According to rev-vdW-DF2, the reaction Mo(CH2CHCH2)Cp(CO)2* → Mo(CH2CHCH2)Cp(CO)* + CO* on Mo(110) precovered with 9.1 CO per nm² (1.75 nm² cell) has a Mo-C distance in the transition state (breaking bond) of 2.89 Å, a magnitude of the transition state's imaginary frequency (rigid slab) of 119 cm-1, a net Bader charge on the adsorbate in the transition state of -1.80 e and a zero-point correction to the forward barrier of -0.03 eV.